Task: estimate the PBEsol result for K4HgP2 [R-3m].
Answer: formation enthalpy -0.4 eV per atom

Task: estimate the PET-OMat-S (machine-learned potential) result for ordered Ga0.5Al0.5Bi [Pmm2].
Answer: formation enthalpy 0.1 eV per atom